Calculated properties

## Mg2Pt5P2 (space group P4/mmm, tetragonal)
PBEsol results
elastic stiffness c33: 289.1 GPa
elastic stiffness c44: 66.35 GPa
Poisson's ratio (Voigt–Reuss–Hill average): 0.357
polycrystalline P-wave velocity: 4.433 km s⁻¹
isotropic aggregate V_S: 2.090 km s⁻¹
Θ_D (elastic): 282.4 K

## Zn5HgSSe5 (space group R3)
HSE06 results
calculated min. direct gap: 1.908 eV

## RhNiCu5 (space group Cm, monoclinic)
PBEsol results
net spin moment: 0.03 μ_B/atom

## MgLaNi4 (space group F-43m), +1.5% biaxial strain in the (001) plane
PET-OMAD-S (machine-learned potential) results
V/N: 14.7 Å3/atom